First-principles data

MACE-MPA-0+D3(BJ) (machine-learned potential) predicts that a neutral Ge-on-Cd antisite in Ag2CdGeTe4 in I-4 (32-atom cell, from the pure elements) (remark: doubtful) has a defect formation energy of 1.11 eV.
hybrid DFT (HSE06) predicts that the neutral tellurium vacancy (V_Te) (6-fold site) in barium calcium magnesium telluride (BaCaMgTe3) in No. 63 (36-atom host supercell, chemical potentials taken from the elemental phases) has a defect formation energy of 3.72 eV.
DFT (LDA) gives the (010) surface of K2PdS2 in Cmc21 (11.5 Å film) a calculated Eg of 0.22 eV.
PET-OMat-S (machine-learned potential) gives MgGaAlS3Te in No. 1 an atomic volume of 25.3 Å³/atom.